We ran revPBE on ε-TiH2 (space group I4/mmm) (-0.5% biaxial strain in the (110) plane) and found that its lowest optical phonon at the zone centre (negative if imaginary) is 1069 cm⁻¹. When LuInSn (space group Imma) is calculated with PET-OMAD-S (machine-learned potential), the lowest optical phonon at the zone centre (negative if imaginary) is -56.04 cm⁻¹. When AlBNSb (space group P-6m2) is calculated with PET-OMAD-S+D3(BJ) (machine-learned potential), the lowest optical phonon at the zone centre (negative if imaginary) is -311.7 cm⁻¹. We ran PET-OMat-S (machine-learned potential) on B1 ScAs (+1% biaxial strain in the (001) plane) and found that its lowest optical phonon at the zone centre (negative if imaginary) is 203.1 cm⁻¹. When Zn6Te5S (space group P31m) is calculated with MACE-MPA-0 (machine-learned potential), the lowest optical phonon at the zone centre (negative if imaginary) is 44.63 cm⁻¹. When wurtzite CuCl (+1% biaxial strain in the (0001) plane, other dimensions held) is calculated with GGA-PBE, the lowest optical phonon at the zone centre (negative if imaginary) is 35.55 cm⁻¹. We ran GGA-PBEsol on cubic BaTiO3 (space group Pm-3m) (at 4 GPa) (remark: doubtful) and found that its lowest optical phonon at the zone centre (negative if imaginary) is -134.8 cm⁻¹. We ran PET-OMat-S (machine-learned potential) on Ni4MgGe (space group P-6m2) and found that its lowest optical phonon at the zone centre (negative if imaginary) is -83.76 cm⁻¹. We ran MACE-MPA-0 (machine-learned potential) on TaV2 Laves phase (space group Fd-3m) (+2% uniaxial strain along [001], other dimensions held) and found that its lowest optical phonon at the zone centre (negative if imaginary) is 124.1 cm⁻¹. We ran SevenNet-l3i5 (machine-learned potential) on Sn3N4 (space group P31c) and found that its lowest optical phonon at the zone centre (negative if imaginary) is 64.05 cm⁻¹. We ran GGA-PBE on wurtzite AlN (space group P63mc) (at 12 GPa) and found that its lowest optical phonon at the zone centre (negative if imaginary) is 235.2 cm⁻¹, its mean electronic relative permittivity is 4.458, its long-wavelength refractive index (mean over directions) is 2.111 and its birefringence (extraordinary less ordinary index) is 0.052. Experiment gives AlN (P63mc) at ambient pressure an electronic permittivity of 4.6 and a refractive index of 2.15 (infrared). When HfZrNb2O8 (space group P2) is calculated with MACE-MPA-0 (machine-learned potential), the lowest optical phonon at the zone centre (negative if imaginary) is 70.92 cm⁻¹. We ran GGA-PBE on KMgBi (space group P4/nmm) and found that its lowest optical phonon at the zone centre (negative if imaginary) is 52.55 cm⁻¹. We ran GGA-PBE on ZnTiO3 (space group Pna21) (+3% biaxial strain in the (001) plane) and found that its lowest optical phonon at the zone centre (negative if imaginary) is 67.42 cm⁻¹. When GaAl2P3 (space group P3m1) is calculated with GGA-PBE, the lowest optical phonon at the zone centre (negative if imaginary) is 81.80 cm⁻¹, the mean electronic relative permittivity is 8.918 and the long-wavelength refractive index (mean over directions) is 2.986. When layered perovskite Cs3Sb2Br9 (+2% uniaxial strain along [1-100]) is calculated with r²SCAN, the lowest optical phonon at the zone centre (negative if imaginary) is 16.63 cm⁻¹. When Zr3TiSe8 (space group Pmm2) is calculated with MACE-MPA-0 (machine-learned potential) (remark: doubtful: it relaxed to a cell whose proportions differ from the given one's by over 8%), the lowest optical phonon at the zone centre (negative if imaginary) is -32.60 cm⁻¹. We ran MACE-MPA-0 (machine-learned potential) on Ag4CuNiSn2 (space group Pmm2) and found that its lowest optical phonon at the zone centre (negative if imaginary) is 34.89 cm⁻¹. We ran GGA-PBE on SnCdSSe (space group Pmm2) and found that its lowest optical phonon at the zone centre (negative if imaginary) is 32.94 cm⁻¹. When Li2TaSbO6 (space group R-3) is calculated with vdW-DF-C09, the lowest optical phonon at the zone centre (negative if imaginary) is 64.13 cm⁻¹. We ran PBE+D3(BJ) on Ga2TeSe (space group P-6m2) (-1.2% biaxial strain in the (0001) plane) and found that its lowest optical phonon at the zone centre (negative if imaginary) is 18.77 cm⁻¹. When Al4P3As (space group Amm2) is calculated with r²SCAN, the lowest optical phonon at the zone centre (negative if imaginary) is 92.95 cm⁻¹, the mean electronic relative permittivity is 7.534 and the long-wavelength refractive index (mean over directions) is 2.745. When NbCo2 (space group Fd-3m) is calculated with GGA-PBEsol, the lowest optical phonon at the zone centre (negative if imaginary) is -77.25 cm⁻¹. We ran PET-OMat-S (machine-learned potential) on TaW2Nb (space group F-43m) and found that its lowest optical phonon at the zone centre (negative if imaginary) is 151.0 cm⁻¹.